First-principles data

## C-type yttrium oxide, Vac_{Y}-Hf_{Y} complex, charge -1, spin 1/2, on the Y site with 6 O at a mean 2.28 Å and the Y site with 6 O at a mean 2.28 Å, about C1 symmetry, nucleus: Hf with 6 O at 1.98 to 2.27 Å, part of the defect, 5.67 Å from the atom with the most spin
hybrid DFT (HSE06) results
remark: this charge is never the stable one
net spin on the atom (in its Voronoi cell): 0.000 electrons

## CH3CH(CH3)CH3* dissociating to CH3CH(CH2)CH3* + H* on Al/Cu-terminated θ-CuAl2(101)
r2SCAN+rVV10//rev-vdW-DF2 results
remark: the same calculation in rev-vdW-DF2 missed its lab check
activation barrier from the adsorbed reactant: 1.52 eV
energy of the transition state relative to the gas-phase reactant: 1.18 eV

## the second intermediate in the aqueous cleavage of the Ti-O bond of TiF3-OSi(OH)3 (a cluster model of a silicate of Ti) by HCl, 3 further explicit waters, etchant at 1 mol/L, its parts already together, a path on which the metal first binds the new group; at this point: with the bond whole and a new group other than water on the metal
B3LYP-D4/C-PCM results
Ti-O distance (bond to the leaving group): 2.141 Å
Ti-Cl distance (new bond): 2.287 Å
angle between the new bond and the bond to the leaving group: 90 degrees

## α-cristobalite SiO2(101) with 4.9 single silanols per nm², I atom (in H2IO3Si; bonded to Si; accepting an H bond from O) of the adsorbed product of the step O-SiH2I* + O3 → O-SiHI(OOOH)* (earlier: SiH2I2 binds at O-H and loses I as HI), coverage 0.61 per nm²
HSE06 ΔSCF on r2SCAN+rVV10 geometries results
remark: not checked against measurements; the product may have lower forms
core-level I 3d5/2 binding-energy shift (relative to I bonded to Si in gaseous SiH2I2): -0.09 eV

## m-hafnium oxide, Zr_{Hf}-Lu_{Hf} complex, charge 0, spin 1/2, about C1 symmetry, nucleus: Zr with 7 O at 2.01 to 2.27 Å, part of the defect, 3.8 Å from the atom with the most spin
DD-PBE0 on HSE06 geometries results
remark: the isotropic part lacks core polarization
axial ⁹¹Zr hyperfine coupling b (A∥ = a + 2b): -0.08 MHz

## non-polar orthorhombic (Pbcn) Hf0.5Zr0.5O2 with Se on 1.56% of the anion sites, zero external stress, random alloy modelled by one Hf16Zr16O63Se SQS
DFT (r2SCAN) results
remark: not checked against measurements
shortest edge of the pseudocubic cell: 4.978 Å
middle edge of the pseudocubic cell: 5.239 Å
longest edge of the pseudocubic cell: 5.734 Å

## aluminum nitride, Ge_{Al}-Ca_{Al} complex, charge -1, spin 1/2, about C1 symmetry, nucleus: Al with 4 N at 1.83 to 1.90 Å, 3.27 Å from the atom with the most spin
DD-PBE0 on HSE06 geometries results
remark: this charge is never the stable one
quadrupole coupling eQVzz/h of ²⁷Al: -4.23 MHz
net spin on the atom (in its Voronoi cell): 0.016 electrons

## pristine InAs(110), etch step *AsH + HF(g) → F (on 1 In) + *AsH-H (HF splitting its H-F bond; once the site has reacted with 1 HF), cell area 1.57 nm²
r2SCAN+rVV10 results
remark: the saddle covers only a later part of the step; charges from the smooth valence density
Bader charge of the reacting In atom at the transition state: 1.23 e
Bader charge of the reacting As atom at the transition state: -0.14 e
Bader charge of the reacting F atom at the transition state: -0.72 e
Bader charge of the reacting H atom at the transition state: 0.20 e

## θ-alumina, Mg_{Al}-Mg_{Al} complex, charge 0, spin 1, on the Al site with 6 O at a mean 1.93 Å and the Al site with 6 O at a mean 1.93 Å, about Ci symmetry, nucleus: Al with 6 O at 1.87 to 1.96 Å, 1.96 Å from the atom with the most spin, mean of 2 alike
DD-PBE0 on HSE06 geometries results
remark: the isotropic part lacks core polarization
isotropic ²⁷Al hyperfine coupling a: -7.76 MHz
axial ²⁷Al hyperfine coupling b (A∥ = a + 2b): 0.58 MHz

## I/Si(111), coverage 10.4 I nm⁻², adsorbed on the clean 2×2 adatom/rest-atom reconstruction, removal of one surface atom as SiI4(g), 1.53 nm² supercell
rev-vdW-DF2//r2SCAN+rVV10 results
remark: not checked against measurements; a rebuilt layer, which a real surface needn't reach; an upper bound
removal energy (at the easiest site found, with any ligands taken from the surface): 0.94 eV

## zircon-type hafnium silicate, Vac_{O}-B_{Si} complex, charge 0, spin 1/2, about Cs symmetry, nucleus: O with 1 B at 1.39 Å and 2 Hf at 2.25 Å, 4.42 Å from the atom with the most spin
PBEsol on HSE06 geometries results
isotropic ¹⁷O hyperfine coupling a: -6.87 MHz
axial ¹⁷O hyperfine coupling b (A∥ = a + 2b): -3.29 MHz
quadrupole coupling eQVzz/h of ¹⁷O: 4.97 MHz
net spin on the atom (in its Voronoi cell): 0.041 electrons

## diffusion of the Co vacancy along the Σ11 (113)[1-10] symmetric tilt grain boundary in fluorite CoSi2
DFT (PBEsol) results
remark: not checked against measurements
segregation energy from the same defect in bulk CoSi2 (negative if bound): -1.52 eV

## the gas-phase dissociative ionization e⁻ + SbH2(NEt2) → SbH2⁺ + NEt2 + 2 e⁻
B2GP-PLYP-D3(BJ)//ωB97X-D3(BJ) results
remark: not checked against measurements
thermochemical threshold energy at 0 K: 10.63 eV

## bixbyite indium oxide, Zn_{In}-N_{O} complex, charge -1, spin 1/2, on the In site with 6 O at a mean 2.19 Å, about C1 symmetry, nucleus: O with 4 In at 2.17 to 2.20 Å, 2.8 Å from the atom with the most spin
hybrid DFT (HSE06) results
isotropic ¹⁷O hyperfine coupling a: -11.0 MHz
axial ¹⁷O hyperfine coupling b (A∥ = a + 2b): -4.97 MHz
quadrupole coupling eQVzz/h of ¹⁷O: 1.09 MHz
field-gradient asymmetry η: 0.28
net spin on the atom (in its Voronoi cell): 0.027 electrons
net s spin on the atom (in its PAW sphere): 0.002 electrons

## amorphous GaZnO_x (Ga/Zn = 1/5), O atom (neighbours Zn at 1.78 Å (which has 3 O), Zn at 1.91 Å (4 O), Zn at 1.91 Å (4 O); 3.05 Å from the defect) at an O vacancy holding one H (charge +1; as H on metal; the missing O was bonded to 1 Ga and 2 Zn; nearest metals Ga at 1.8 Å, Zn at 1.9 Å, Zn at 2.4 Å, Zn at 3.3 Å and Zn at 3.6 Å)
DFT (r2SCAN) results
remark: not checked against measurements; a learned potential made the glass; without the cell's charged background, about 0.2 eV higher per unit of positive charge; with the core hole its sign may differ
initial-state O 1s binding-energy shift (relative to its element's mean in the defect-free film): -0.26 eV
initial-state O 1s binding-energy shift (relative to the same atom without the defect): 0.60 eV

## gas-phase protolysis MoH2(EtCp)2 + HCOOH → MoH(EtCp)2(HCOO) + H2
transition-state theory with Eckart tunneling on ωB97M-V//ωB97X-D3(BJ) results
remark: this method missed its lab check on rates
log10 of the rate constant in cm³ molecule⁻¹ s⁻¹ (100 °C, high-pressure limit): -33.8
log10 of the rate constant in cm³ molecule⁻¹ s⁻¹ (200 °C, high-pressure limit): -29.7
log10 of the rate constant in cm³ molecule⁻¹ s⁻¹ (300 °C, high-pressure limit): -27.0
log10 of the rate constant in cm³ molecule⁻¹ s⁻¹ (400 °C, high-pressure limit): -25.1

## S_O near the a-HfO2/monolayer MoS2 interface, within a-HfO2, 1.4 Å beyond interface 2, first shell of 3 Hf
TASK results
remark: one site in one model; a metastable level in HSE06; the glass itself may hold the carrier; includes a wider rearrangement of the stack; the same calculation in HSE06 missed its lab check
transition level above valence band of monolayer MoS2 (+1/0): 0.61 eV

## NiSi in Pnma, I migration by the interstitial mechanism, at rest I takes a site of Si and pushes that atom out, at the highest saddle for diffusion along [010], I next to 5 Ni and 4 Si, host Ni/Si displaced off the lattice sites
DFT (r2SCAN) results
vibrational energy ħω of I in the fixed host (lowest of three modes): 14 meV
vibrational energy ħω of I in the fixed host (middle of three modes): 20 meV
vibrational energy ħω of I in the fixed host (highest of three modes): 23 meV

## the gas-phase reaction RhCl(PF3)2 + H2 → RhH(PF3)2 + HCl
transition-state theory on PBE0-D3(BJ)//ωB97M-V results
remark: not checked against measurements; the saddle lies below the separated products; oxidative addition wasn't searched
log10 of the rate per molecule in s⁻¹ under 100 Pa of the co-reactant (200 °C): -0.6
log10 of the rate per molecule in s⁻¹ under 100 Pa of the co-reactant (300 °C): 1.0
log10 of the rate per molecule in s⁻¹ under 100 Pa of the co-reactant (400 °C): 2.1

## the reaction HCOOH* → HCO* + OH* on Ru(0001) precovered with 1.3 chd per nm², 1.59 nm² cell, chd: 1,3-cyclohexadiene
harmonic transition-state theory on rev-vdW-DF2 results
remark: this method missed its lab check on clean surfaces' barriers; the search may have missed a lower arrangement of the layer
log10 of the forward rate constant in s⁻¹ (200 °C): 10.7
log10 of the forward rate constant in s⁻¹ (300 °C): 11.0
log10 of the forward rate constant in s⁻¹ (400 °C): 11.2

## amorphous form of Ga2O3, O atom (neighbours Ga at 1.84 Å (which has 4 O), Ga at 1.89 Å (5 O), Ga at 2.13 Å (5 O); 2.47 Å from the defect) at an O vacancy with one H 2.9 Å away (charge -1; as H on metal; the missing O was bonded to 3 Ga; the metals nearest to the vacant site are Ga at 1.3 Å, Ga at 1.6 Å, Ga at 2.6 Å, Ga at 3.5 Å and Ga at 3.5 Å)
HSE06 on r2SCAN geometries results
remark: such values missed their lab check; a learned potential made the glass; metals trap two of the electrons
quadrupole coupling C_Q of ¹⁷O: -3.10 MHz
field-gradient asymmetry η: 0.85

## hydrogen interstitial defect in a-In-Si-O, In/Si = 14/1, mean over samples, EF = E_CBM, vs. ½H2
DD-PBE0 results
remark: a learned potential made the glass; not checked against measurements
formation energy at the most stable site (charge +1): -1.23 eV
formation energy at the most stable site (charge -1, counting only the hydride at -1): 0.84 eV

## O vacancy near the interface of HfO2/SiO2 on Si(001) (model 2), second SiO2/HfO2 interface (3), 0.6 Å into the amorphous SiO2, mixed site with 1 Hf and 1 Si bonds
hybrid DFT (HSE06) results
remark: one site in one model; one charge is only metastable; a nearby site is lower; a lower state of another sort isn't counted; this method missed its lab check; includes rebonding
vertical level above valence band of Si (charge +2 to +1): 1.89 eV
relaxation energy after the vertical transition (charge +2 to +1): 1.90 eV
mass-weighted displacement ΔQ between the charge states (+2/+1): 10.8 amu^½ Å

## layered hexagonal (held flat) ZnO with Y on 4.17% of the cation sites and compensating vacancies on 2.08% of the cation sites, stress-free, one quasi-random Zn45Y2O48 cell
DFT (PBEsol) results
remark: not checked against measurements
lattice constant a: 3.431 Å
lattice constant c: 4.469 Å